First-principles data

| Compound | Space group | Method | Largest sphere-integrated spin magnetic moment [Bohr magnetons] |
|---|---|---|---|
| Rb4OsO4 | No. 87 | r2SCAN | 0.81 |